Computed values

With r²SCAN+rVV10, we obtain for TiO<sub>2</sub> (112) [I4<sub>1</sub>/amd] covered by Cu (100) a minimum distance across the interface d<sub>min</sub> of 1.94 angstrom and an interface dipole of -0.839 eV.
Calculations on P6/mmm TiB2(0001) on F-43m GaP(110) with r²SCAN+rVV10 yield a minimum distance across the interface d<sub>min</sub> of 2.41 angstrom and an interface dipole of 0.301 eV.